DFT results

Li$_{2}$Ge$_{4}$Sb$_{5}$As in Cm | r2SCAN meta-GGA | D(E) averaged from about 0.4 eV below to about 0.4 eV above E$_{F}$ 0.103 states/eV per atom
TiIr2Ga in I4/mmm | HSE06 hybrid DFT | theoretical E$_{g}$ 0.00 eV